Calculated properties

With DFT-r2SCAN, we obtain for monoclinic Ba3Fe2O8(11-2) in C2/m a surface formation energy of 0.5 J m-2.
With DFT-r2SCAN, we obtain for Sr2FeAuS4 in Pm a calculated smallest direct band-gap energy E_g,dir of 1.01 eV.
Calculations on hexagonal FeCo in P63/mmc with DFT-r2SCAN yield a G-modulus of 50 GPa and a Young modulus of 138 GPa.
With DFT-r2SCAN, we obtain for orthorhombic YNiZn4 in Cmmm a G-modulus of 53 GPa and a Young modulus of 136 GPa.
Calculations on tetragonal TiRu2O7 in P42/mmc with r²SCAN+rVV10 yield a total magnetic moment per atom of 0.0 μB/atom.
Calculations on BNO4 in P21 with r²SCAN+rVV10 yield a formation energy per atom of -1.2 eV/atom.
Calculations on hexagonal Al2W3N6 in P6322 with DFT-r2SCAN yield a G-modulus of 219 GPa and a Young modulus of 529 GPa.
Calculations on the (101) surface of low-cristobalite AlPO4 in C2221 with DFT-r2SCAN yield a surface formation energy of 1.1 J m-2.
With DFT-r2SCAN, we obtain for monoclinic BaSr5As3 in Cm (remark: the magnetic order is undecided) a maximum local magnetic moment of 0.07 μB, a saturation magnetisation μ_0M_s of 0.07 T and an absolute value of the spin polarization at E_F of 40 %.
With r²SCAN+rVV10, we obtain for monoclinic Li8AsCl5 in C2/m a total magnetic moment per atom of 0.0 μB/atom.
With r²SCAN+rVV10, we obtain for monoclinic CuFe2SnC2O4F12 in C2/c a maximum local magnetic moment of 4.00 μB, a saturation magnetisation μ_0M_s of 0.04 T and an energy of the lowest non-ferromagnetic order relative to the ferromagnetic state of -76 meV per magnetic atom.
Calculations on rhombohedral Fe6UO12 in R-3 with DFT-r2SCAN yield a G-modulus of 70 GPa and a Young modulus of 187 GPa.